First-principles data

We ran r2SCAN+rVV10 on Ba3Ge2Te6 (space group I4/mmm) and found that its plasma frequency is 3.24 eV, its rms Fermi velocity is 7.93 ×10⁵ m/s, its resistivity times mean free path is 41.3 ×10⁻¹⁶ Ω m², its lowest plasma frequency is 0.54 eV, its highest plasma frequency is 3.94 eV and its resistivity times mean free path along best axis is 27.8 ×10⁻¹⁶ Ω m².

When Th4AmO10 (space group I4/mmm) is calculated with r²SCAN, the reflectance (450 nm) is 14 %, the reflectance (550 nm) is 15 %, the reflectance (633 nm) is 14 % and the reflectance (650 nm) is 13 %.

When Mn(NH3)2F2 (space group C2/m, #12) is calculated with r2SCAN+U+rVV10, the electrons per atom (filled shells, Mn 3d) is 5.2, the band centre from the valence band top (filled shells, Mn 3d) is -2.46 eV, the electrons per atom (filled shells, N 2p) is 4.4, the band centre from the valence band top (filled shells, N 2p) is -6.14 eV, the electrons per atom (filled shells, H 1s) is 0.4 and the band centre from the valence band top (filled shells, H 1s) is -7.70 eV.

We ran r²SCAN on Zr5TiIn3 (space group P6_3/mcm, #193) and found that its bulk modulus is 103 GPa.

We ran r²SCAN on CoIr (space group C2/m, #12) and found that its volume is 13 Å³ per atom.

We ran r2SCAN+rVV10 shifted to the HSE06 gap on C10H5F3N4S (space group P-1) and found that its refractive index at long wavelengths is 1.93, its electronic permittivity is 3.74, its refractive index at 589 nm is 2.05, its birefringence at long wavelengths is 0.773, its birefringence at 589 nm is 0.976 and its onset of direct absorption at 1 per μm is 3.27 eV.

We ran r²SCAN on Ni8Al2As (space group Immm, #71) and found that its width of hyperbolic range is 0.00 eV and its mean interband ε2 from 800 to 2500 nm is 43.

We ran r²SCAN on Sr2Pt8Ge (space group Amm2, #38) and found that its interband ε2 (0.5 eV) is 89, its interband ε2 (0.75 eV) is 52, its interband ε2 (1 eV) is 38, its interband ε2 (1.25 eV) is 36, its interband ε2 (1.5 eV) is 29 and its interband ε2 (2 eV) is 23.